Simulation summary

alpha-Al2O3 (space group R-3c), Ge on Al's site next to a vacancy of O, charge -2, spin 1/2, about C1 symmetry, nucleus: Al with 5 O at 1.87 to 2.05 Å, 2.34 Å from the atom with the most spin by hybrid DFT (HSE06) → quadrupole coupling eQVzz/h of ²⁷Al -16.4 MHz, field-gradient asymmetry η 0.21, net spin on the atom (in its Voronoi cell) 0.043 electrons, net s spin on the atom (in its PAW sphere) 0.004 electrons, net p spin on the atom (in its PAW sphere) 0.006 electrons, net d spin on the atom (in its PAW sphere) 0.003 electrons